TASK on r²SCAN geometries run on MgZnO₂ (Pmc2₁) with 3.12% F substitution for O (1.3×10²¹ cm⁻³), ordered alloy, periodic array of neutral dopants, site beside 2 Mg and 2 Zn, at the undoped r2SCAN lattice, site symmetry m, no spin-orbit coupling (remark: the same calculation in HSE06 missed its lab check; another form is close in energy, and other methods may prefer it) finished: optical effective mass along a (undoped host with as many electrons in rigid bands) = 0.502 m_e, optical effective mass along b (undoped host with as many electrons in rigid bands) = 0.531 m_e, optical effective mass along c (undoped host with as many electrons in rigid bands) = 0.513 m_e